Simulation summary

HSE06 predicts that ZnGaF₅ in Immm (uniaxial [100] strain of +3%, laterally clamped) has an average nearest-neighbor distance of 1.892 Å, a shortest F nearest-neighbour distance of 1.887 Å and a largest F–ligand distance in the first coordination shell of 1.912 Å.

PBEsol gives FeGaO₃ in P6₃/mmc (up-up-down-down magnetic structure) an average nearest-neighbor distance of 1.950 Å.

PBEsol predicts that Sn₃SSeTe in Cm (at the lattice parameters of Ge₃SSeTe) has an average nearest-neighbor distance of 2.786 Å and an average distance from the Sn site to its 6 nearest neighbors of 2.828 Å.

PBEsol predicts that ZrNbSi₂Sb₂ in P4mm (at the lattice parameters of ZrNbSi₂As₂) has an average nearest-neighbor distance of 2.629 Å and an average distance from the Sb site to its 9 nearest neighbors of 2.915 Å.

r2SCAN gives Ni₃S in C2/m (shear strain of +1.8% between the [010] and [100] directions) an average nearest-neighbor distance of 2.191 Å, a shortest S nearest-neighbour distance of 2.168 Å and a largest S–ligand distance in the first coordination shell of 2.492 Å.

PBEsol predicts that Al2BAs3 in Imm2 (+1.5% shear strain between [001] and [100]) has an average nearest-neighbor distance of 2.211 Å, a shortest As nearest-neighbour distance of 2.082 Å and a largest As–ligand distance in the first coordination shell of 2.464 Å.

PBEsol gives Am₂O₂BrCl in P4mm (under biaxial strain of +3% in the (100) plane, other dimensions fixed) an average nearest-neighbor distance of 2.580 Å, a shortest Br nearest-neighbour distance of 3.238 Å and a largest Br–ligand distance in the first coordination shell of 3.528 Å.

r2SCAN gives Zr₆GeSb in Pm-3 (at the lattice parameters of Nb₆GeSb) an average nearest-neighbor distance of 2.622 Å and an average distance from the Zr site to its 14 nearest neighbors of 3.033 Å.

PBEsol gives Fe₂GaC in P-6m2 (under biaxial strain of -3% in the (10-10) plane, other dimensions fixed) an average nearest-neighbor distance of 2.024 Å, a shortest Ga nearest-neighbour distance of 2.488 Å and a largest Ga–ligand distance in the first coordination shell of 2.820 Å.

HSE06+D3 predicts that CdI2-type SiS₂ (shear strain of +6.75% between the [0001] and [1-100] directions) has an average nearest-neighbor distance of 2.286 Å, a shortest S nearest-neighbour distance of 2.286 Å and a largest S–ligand distance in the first coordination shell of 2.291 Å.

r2SCAN gives B2 RuAl (under biaxial strain of +1.6% in the (110) plane, other dimensions fixed) an average nearest-neighbor distance of 2.597 Å, a shortest Ru nearest-neighbour distance of 2.597 Å and a largest Ru–ligand distance in the first coordination shell of 2.624 Å.

PBEsol gives InFeGaF6 in C2 (spins up-down-up-down) an average nearest-neighbor distance of 2.018 Å.

r2SCAN predicts that TiNbMo₃Al₃ in Pmm2 (shear strain of +3% between the [100] and [001] directions) has an average nearest-neighbor distance of 2.677 Å, a shortest Mo nearest-neighbour distance of 2.638 Å and a largest Mo–ligand distance in the first coordination shell of 3.382 Å.

r2SCAN predicts that alpha-Cr (under biaxial strain of +1% in the (001) plane, other dimensions fixed) has an average nearest-neighbor distance of 2.459 Å, a shortest Cr nearest-neighbour distance of 2.459 Å and a largest Cr–ligand distance in the first coordination shell of 2.459 Å.

r²SCAN+D3(BJ) predicts that C₄H₅N₃Se in P-1 (at the lattice parameters of C₄H₅N₃S) has an average nearest-neighbor distance of 1.187 Å and an average distance from the Se site to its 2 nearest neighbors of 1.927 Å.

PBEsol gives CsBiS₂ in R3m (at the lattice parameters of CsBiSe₂) an average nearest-neighbor distance of 3.069 Å and an average distance from the S site to its 3 nearest neighbors of 2.908 Å.